r²SCAN+rVV10 run on TiN (100), bare, Co(CO)3(NO) adsorbed on a full inhibitor layer of butanethiol (bound by BuSH → C4H9S* + ½ H2; 5.6 per nm²), less one molecule per cell,, 1.78 nm² surface unit cell (remark: its electronic state is in doubt; the reference layer relaxed to a lower form) finished: nearest-neighbor distance from the molecule's O to inhibitor H = 2.55 angstrom, Δz of the precursor's Co from the undisturbed layer's top heavy atom, positive above it = 2.2 angstrom, net Bader charge of the adsorbed molecule = -0.01 e